Calculated properties

When the Er-Ir-Sn compound ErIrSn (No. 189) is calculated with DFT-r2SCAN, the K0 is 134 GPa.
We ran DFT-r2SCAN on Fe2Co2Ni2GaAl (No. 115) and found that its lightness (L*) is 77, its a* is 6, its b* coordinate in CIELAB colour space is -10 and its C* is 11.
When the Lu-Tl compound LuTl3 (No. 221) is calculated with DFT-r2SCAN, the number of 5d electrons per lutetium atom in filled states is 2.1, the occupied Lu 5d band center relative to the Fermi level is -2.45 eV, the number of 4f electrons per lutetium atom in filled states is 14, the occupied Lu 4f band center relative to the Fermi level is -5.87 eV, the number of 6s electrons per thallium atom in filled states is 1.3 and the occupied Tl 6s band center relative to the Fermi level is -6.29 eV.
When Bi4Se2S (No. 166) is calculated with r2SCAN+rVV10, the number of 6s electrons per bismuth atom in filled states is 1.9, the occupied Bi 6s band center relative to the Fermi level is -10.88 eV, the number of 6p electrons per bismuth atom in filled states is 2.7, the number of 4p electrons per selenium atom in filled states is 4.5, the occupied Se 4p band center relative to the Fermi level is -3.40 eV and the number of 3p electrons per sulfur atom in filled states is 4.7.
We ran DFT-r2SCAN on κ-Hf9Mo4S and found that its number of 5d electrons per hafnium atom in filled states is 3.0, its occupied Hf 5d band center relative to the Fermi level is -1.91 eV, its number of 4d electrons per molybdenum atom in filled states is 5.3, its occupied Mo 4d band center relative to the Fermi level is -2.28 eV, its number of 3p electrons per sulfur atom in filled states is 4.5 and its occupied S 3p band center relative to the Fermi level is -6.30 eV.
We ran DFT-r2SCAN on strontium platinum germanide (Sr2Pt6Ge3) (No. 189) and found that its Ge quadrupolar coupling magnitude is 37.0 MHz and its highest Ge NQR frequency is 5.97 MHz.
When sodium thallium uranium chloride (NaTl2UCl6) (No. 12) is calculated with r2SCAN+U, the spontaneous magnetization is 0.11 T.
We ran DFT-r2SCAN on Na8BaSr3 (P3m1) and found that its interband ε2 at 3 eV is 1.2 and its interband ε2 at 5 eV is 0.59.
We ran r2SCAN+rVV10 on Rb3In2Bi3 (Cmcm) and found that its average Bader volume per Rb atom is 30.5 Å³, its average Bader volume per In atom is 31.1 Å³ and its average Bader volume per Bi atom is 49.9 Å³.
We ran DFT-r2SCAN on La2Pd4InSn (P-3m1) and found that its interband ε2 at 0.5 eV is 87, its interband ε2 at 0.75 eV is 36, its interband ε2 at 1 eV is 23, its interband ε2 at 1.25 eV is 12, its interband ε2 at 1.5 eV is 11 and its interband ε2 at 2 eV is 5.8.
We ran r2SCAN+U on CuMn2Fe3(PO4)6 (No. 1) and found that its hydrostatic pressure coefficient of the energy gap is 31.5 meV/GPa, its theoretical ∂Eg/∂(ln V) is -3.39 eV, its theoretical aV (lowest direct gap) is -3.66 eV, its d ln M/d ln V is 0.17 and its bulk modulus under hydrostatic loading is 108 GPa.
We ran r2SCAN+U on BaCuFeF7 (C2) and found that its largest sphere-integrated spin magnetisation is 4.03 μB and its min E(other magnetic orders) − min E(altermagnetic orders) is -1.4 meV per magnetic atom.